Q: What does HSE06 give for Ti on Hf's site in HfZrO4 (Pc) (an ordered alloy, in its lowest form at each charge) (remark: the supercell may bias an open shell's anisotropy; not checked against measurements)?
A: The formation enthalpy change ΔH_f of the defect (q = -2, E_F = E_VBM) at -1.5% hydrostatic volumetric strain is 80 meV, the formation enthalpy change ΔH_f of the defect (q = -2, E_F = E_VBM) at +1.5% hydrostatic volumetric strain is -72 meV, the E_form(ε_biax = -2%) − E_form(ε_biax = 0), (001) plane, q = -2, E_F = E_V is 52 meV, the E_form(ε_biax = +2%) − E_form(ε_biax = 0), (001) plane, q = -2, E_F = E_V is -80 meV, the ΔE^f (q = -2, E_F = E_v, σ ∥ [100], ε = -1%) is -41 meV and the ΔE^f (q = -2, E_F = E_v, σ ∥ [100], ε = +1%) is 35 meV.

Task: estimate the DD-RSH-CAM result for lanthanum substituting for tungsten (La_W) in 2H-tungsten(IV) selenide (remark: not converged with the cell's size; less sure for a partly filled d or f shell; a charge may not be stable; this method missed its lab check).
Answer: E(3-/2-) - E_VBM 1.34 eV and E_CBM - E(3-/2-) 0.17 eV

Q: What does HSE06 on r2SCAN geometries give for Ge_P at the P core of the 30° Shockley partial dislocation in indium(III) phosphide (InP) (F-43m, No. 216) (Burgers vector 1/6⟨112⟩, line along ⟨110⟩, glide plane (111), core structure: glide set, with its core atoms paired along the line, one defect per 16.7 Å of line) (remark: the same calculation in r2SCAN missed its lab check in Si; includes the potential of a charged line, which depends on the cell)?
A: The binding energy to the dislocation (positive = attractive) at a Fermi level 0.55 eV above the VBM is 0.65 eV and the binding energy to the dislocation (positive = attractive) at a Fermi level 1.29 eV above the VBM is 0.65 eV.

Q: What does r2SCAN+rVV10 give for an inhibitor layer of aniline (bound by aniline + OH* → C6H6N* + H2O) on native-oxide model for ruthenium consisting of a disordered RuO2 layer on Ru(0001) with 3.8 OH per square nanometre (surface cell area 1.57 nm²) (remark: this method missed its lab check on layers' densities and losses; its electronic state is in doubt; one patch of a glass that a learned potential made; sensitive to the site)?
A: The coverage-dependent reaction energy per added molecule (2.5 to 3.2 molecules per nm²) is -0.70 eV and the coverage-dependent reaction energy per added molecule (3.2 to 3.8 molecules per nm²) is -0.30 eV.

Q: What does ωB97M-V/SMD//B3LYP-D4 with no outer waters give for ligand substitution in aqueous medium ([As(OH)3] + C6H6O2 ⇄ [As(C6H4O2)(OH)] + 2 H2O) (ligand, in any protonation state: catecholate) (remark: not checked against measurements, and ωB97M-V/SMD's mean absolute error on binding constants is 8.1 log units)?
A: The log K_eq at 25 °C is 1.1 and the ΔG° of reaction at 25 °C is -6.5 kJ/mol.

Task: estimate the CCSD(T)//ωB97X-D3(BJ) result for the homogeneous gas-phase protolytic reaction between NbCl5 and N2H4 producing Nb(NH2NH)Cl4 and HCl (remark: the same calculation in ωB97M-V missed its lab check on transition metals' reaction enthalpies).
Answer: reaction enthalpy ΔH_r (298 K) -43.1 kJ/mol

Task: estimate the transition-state theory on r2SCAN+rVV10 result for the ligand transfer O* + SO2Cl2 → O-SO2Cl* + Cl*, which hands Cl to a top Zr atom (originally bonded to 6 O) on bare m-ZrO2(-111) surface (1.33 nm² supercell) (remark: not checked against measurements).
Answer: log10(rate/s⁻¹) per free site, from the gas at 1 Torr and 150 °C 4.3, log10(rate/s⁻¹) per free site, from the gas at 1 Torr and 250 °C 3.6, log10(rate/s⁻¹) per free site, from the gas at 1 Torr and 350 °C 3.1, log10 of the rate constant (s⁻¹) from the adsorbed state at 150 °C 5.8, log10 of the rate constant (s⁻¹) from the adsorbed state at 250 °C 7.1 and log10 of the rate constant (s⁻¹) from the adsorbed state at 350 °C 8.0

Q: What does B2GP-PLYP-D3(BJ)//ωB97X-D3(BJ) give for gaseous IrOF2 (name: difluorooxoiridium) (remark: not checked against measurements)?
A: The vertical ionization potential is 10.35 eV, the adiabatic ionisation potential (AIP) is 10.28 eV, the vertical first electron affinity is 2.00 eV, the EA (adiabatic) is 2.82 eV and the VDE of the anion is 3.41 eV.

Q: What does HSE06 on r2SCAN geometries give for an O atom (of a hydroxyl; neighbours Zn at 2.09 Å (which has 4 O), Ga at 2.11 Å (5 O), In at 2.15 Å (5 O); H at 0.993 Å; 0.99 Å from the defect) at interstitial H (charge +1; as a hydroxyl; nearest metals Zn at 2.5 Å, In at 2.6 Å, Zn at 2.6 Å, Ga at 2.7 Å and Zn at 2.9 Å) in low-density amorphous InGaZnO4 (5.53 g/cm³) (remark: such values missed their lab check; a learned potential made the glass; the structure isn't a minimum in HSE06; includes a lasting rearrangement of the glass; the sign means little, as η is near 1)?
A: The NQCC C_Q for ¹⁷O is 4.64 MHz and the asymmetry η_Q of the quadrupole coupling tensor is 0.78.

Task: estimate the PBEsol ΔSCF on HSE06 geometries result for an added F atom (bonded to 1 Si at 1.61 Å; 0.2 Å into the amorphous SiO2 from the interface) at a regular Si-Si bond with added 2 F (charge 0; 1.1 Å into the Si from the interface) in a stack of Si(001)–SiO2 interface model 2 (remark: atoms' shifts narrowly missed their lab check; one small model of the interface).
Answer: F 1s binding energy relative to the Si valence band maximum, calibrated to one experimental peak 685.83 eV

Q: What does transition-state theory on rev-vdW-DF2//r2SCAN+rVV10 give for the reaction Ru(tmm)(CO)3 → Ru(tmm)(CO)2* + CO* (Ru(tmm)(CO)3 = tricarbonyl(trimethylenemethane)ruthenium) at a full inhibitor layer of butanal (bound by butanal → C4H7O* + ½ H2; 5.9 per nm²), less one molecule per cell, on clean Mo(110) (1.54 nm² supercell, gas pressure 10 Pa) (remark: not checked against measurements; from a constrained structure, not a true saddle; the inhibitors move aside, over an unknown barrier; the top may be a constrained point on the way into the layer; with estimated vibrations)?
A: The k_B T² d ln k/dT for the reaction from the adsorbed state at 250 °C is 2.08 eV, the log10 of the forward rate constant from the adsorbed state (s⁻¹) at 250 °C is -9.1 and the log10 of the reaction probability per surface collision at 250 °C is -24.9.

Task: estimate the r2SCAN+rVV10 result for a neutral Si atom on In's site in InP(001)-2×2:H (one hydrogen atom per dimer, 1.39 nm² surface cell).
Answer: average bond length between Si in the second atomic layer and its host neighbors 2.31 Å, mean length of the Si atom's bonds to the host (in the fourth atomic layer) 2.28 Å, mean bond length ⟨d(Si–host)⟩ for Si at a site in the 6th atomic layer 2.30 Å, mean length of the Si atom's bonds to the host (in the eighth atomic layer) 2.29 Å and mean length of the Si atom's bonds to the host (in the tenth atomic layer) 2.31 Å

Task: estimate the rev-vdW-DF2 result for solid Rh(C12H21Si)(C2H4)2 (C12H21Si has SMILES Cc1c(C)c([Si](C)(C)C)[c-](C)c1C) (molecular solid, space group: P-1, formula units per primitive cell: 2).
Answer: crystal density 1.424 g/cm³

Task: estimate the rev-vdW-DF2 result for atomic I adsorbed on Co(0001).
Answer: shortest I–Co bond length between adsorbate and surface 2.62 Å

Task: estimate the r2SCAN+rVV10 result for antipolar orthorhombic (Pbca) HfO2 with Se on 6.25% of the anion sites (Hf32O60Se4 cell at its equilibrium lattice parameters) (remark: not checked against measurements).
Answer: shortest pseudocubic lattice parameter 5.069 Å, b_pc (a_pc ≤ b_pc ≤ c_pc) 5.122 Å and largest of the three pseudocubic cell lengths 5.317 Å

Task: estimate the CCSD(T)//ωB97X-D3(BJ) result for gas-phase dissociative attachment (e + Fe(PF3) → PF3 + Fe⁻) (remark: not checked against measurements; a ground state's spin is unsure).
Answer: thermochemical threshold E_th(0 K) -0.08 eV

Q: What does r2SCAN+rVV10 give for the 180° polarization domain wall on (21-30) in wurtzite-structure GaN (IDB* with kinks 2.5 u.c. apart, migration step = shift of the existing kinks, +5% biaxial strain ⊥ c)?
A: The ⟨d(Ga)⟩ in the domain interior is 1.995 Å, the average length of the bonds formed by Ga at the domain boundary is 1.994 Å and the average Ga bond length at the saddle point of domain-wall motion is 2.001 Å.

Task: estimate the ωB97M-V//ωB97X-D3(BJ) result for H-atom loss on electron ionization of gaseous CuHCl (products: CuCl⁺ + H + 2 e⁻) (remark: not checked against measurements).
Answer: thermochemical threshold E_th(0 K) 11.51 eV

Task: estimate the HSE06 on r2SCAN geometries result for an O atom (bonded to 2 In and 2 Zn; 3.40 Å from the defect) at an O vacancy (charge 0; the missing O was bonded to 3 In and 1 Zn; nearest metals In at 1.7 Å, In at 1.8 Å, In at 2.7 Å, Zn at 2.7 Å and In at 3.6 Å) in a-InGaZnO (In:Ga:Zn = 5:1:3) (remark: such values missed their lab check; a learned potential made the glass).
Answer: NQCC C_Q for ¹⁷O -2.04 MHz

Q: What does harmonic transition-state theory on r2SCAN+rVV10//rev-vdW-DF2 give for the reaction of adsorbed Ta(NH)F5 with adsorbed H to form adsorbed Ta(NH)F4 and HF on the N-terminated (10-11) surface of ε-TaN (remark: the same calculation in rev-vdW-DF2 missed its lab check on barriers; freeing the products takes more than this barrier; the barrier may be far too high, as the path may not begin at the reactant's lowest pose; only an estimate, as no saddle converged; a reactant or product has no intact minimum)?
A: The base-10 logarithm of the per-site forward rate constant in s⁻¹ at 200 °C and unit coverages is -3.3, the base-10 logarithm of the per-site forward rate constant in s⁻¹ at 300 °C and unit coverages is -0.5 and the base-10 logarithm of the per-site forward rate constant in s⁻¹ at 400 °C and unit coverages is 1.5.

Q: What does r2SCAN-D4/SMD//B3LYP-D4 give for Zn–O scission by OH⁻(aq) in a cluster model of In, Ga, Zn or Sn oxide such as IGZO or ITO (Zn(OH)(H2O)2–OIn(OH)2(H2O)) (reactants plus 3 explicit H2O, etchant conc. 1 M, hydrolysis route) (remark: this method missed its lab check; the metal has fewer neighbors than in many solids, so may react far more easily than its film; the metal may hold too few waters; ωB97M-V's barriers on metals are below measured ones; forms with a further bridge, which can be much lower, were left out)?
A: The Gibbs energy of activation at 25 °C taken as the largest increase from the reactants or any preceding minimum is 50.6 kJ/mol and the log10 k (Eyring, per bond, k in s⁻¹, 25 °C, 1 M etchant) is 3.9.

Task: estimate the harmonic transition-state theory on RPBE//rev-vdW-DF2 result for the reaction RhCl(PF3)2* → Rh(PF3)2* + Cl* on Rh(111) precovered with 5.7 NH per nm² (1.57 nm² cell) (remark: may be too fast, as any rise to the separated fragments isn't counted).
Answer: lg(k_fwd/s⁻¹) at 200 °C 8.7, lg(k_fwd/s⁻¹) at 300 °C 9.4, lg(k_fwd/s⁻¹) at 400 °C 9.9 and log10(s_r) at 300 °C, with s_r the reactive sticking coefficient without blocking by the layer 0.0

Q: What does r2SCAN+rVV10 give for Ruddlesden-Popper Ca3Zr2O7 ((001) film at -2% biaxial strain, space group Cmc21, the ideal Ruddlesden-Popper cell's axes a ≤ b) (remark: this method missed its lab check; r2SCAN+rVV10 missed a lab check of how strain shifts anatase's soft mode)?
A: The frequency of the a-polarised soft phonon is 99 cm^-1, the soft TO mode frequency for E ∥ b is 99 cm^-1, the frequency of the c-polarised soft phonon is 87 cm^-1, the a-axis soft-mode contribution normalized to the a-axis ionic dielectric constant is 0.17, the b-axis soft-mode contribution normalized to the b-axis ionic dielectric constant is 0.17 and the fractional soft-mode contribution to ε_ion along c is 0.37.

Q: What does HSE06 on r2SCAN geometries give for the vacancy-type Frank partial dislocation in zinc(II) selenide (ZnSe) (F-43m, No. 216) ((111) stacking fault bounded by 1/3⟨111⟩ partials running along ⟨110⟩, minimum-energy core found, arrayed dipoles with a core-to-core spacing of 17 Å) (remark: not checked against measurements; a split core, whose energy depends on the cell)?
A: The total energy per unit length of dislocation line, E_core + E_el + E_SF, Se/Zn core average is 0.834 eV/Å.